HSE06 on r²SCAN geometries gives an In atom (neighbours O at 2.05, 2.08, 2.14, 2.15 and 2.18 Å; nearest metal Zn at 3.03 Å; 5.15 Å from the defect) at an O vacancy holding one H (charge 0; as H on metal; the missing O was bonded to 1 Ga and 2 Zn; nearest metals Ga at 1.7 Å, Zn at 1.8 Å, Zn at 1.8 Å, In at 3.1 Å and Zn at 3.5 Å) in low-density a-InGaZnO4 model with ρ = 5.24 g·cm⁻³ (remark: not checked against measurements; a learned potential made the glass; it may ionize in a larger cell; this method's Ga and In couplings were 30 to 70% too small in two measured radicals; the isotropic part lacks core polarization; this form is never the stable one in HSE06) a Fermi contact term for ¹¹⁵In of 92.0 MHz, a smallest-magnitude principal value of the ¹¹⁵In hyperfine tensor of 88.0 MHz, a ¹¹⁵In HFCC (intermediate-magnitude principal component) of 89.0 MHz and a ¹¹⁵In HFCC (largest-magnitude principal component) of 98.0 MHz.
r²SCAN+rVV10 gives a C atom (in C4H8O; bonded to 2 H and 2 C; one of 2 alike) of reacted butanal (turned into C5H11O (with CH3 from the slab, on Si)) on trimethylsilylated α-cristobalite SiO2(101) (2.4 OSiMe3/nm², 2.4 OH/nm²) (coverage 0.61 per nm²) (remark: one of several forms of this termination; other products may be lower) a min. C-H bond distance of 1.09 Å, a largest bonded C–H distance of 1.10 Å, a bond distance R(C–C) of 1.52 Å and a z coordinate relative to the highest non-hydrogen atom of the slab without adsorbate of 2.3 Å.